{"compound": "zinc-blende InP", "system": "Sb dopant on a P site, neutral charge state", "method": "r2SCAN", "onsite force constant Φii of the antimony atom along any direction [eV/Å²]": 10.2}
{"compound": "cubic AlAs", "system": "Sb dopant on an Al site, neutral charge state", "method": "r2SCAN", "onsite force constant Φii of the antimony atom along any direction [eV/Å²]": 8.3}